Simulation summary

## Ba₃SrHf₂Se₄S₄ [#1]
DFT-r2SCAN results
remark: doubtful
hole effective mass (harmonic mean over directions): 1.585 m_0